Computed values

Within r²SCAN+U, β-Co2As2O7 in C2/m is found to have a calculated minimum direct band gap of 2.95 eV.
A (111) slab of half-Heusler HfPdSn (outermost layer Hf, subsurface Pd, from the bulk band edges) was studied in r²SCAN, where its ionisation energy equals 3.7 eV.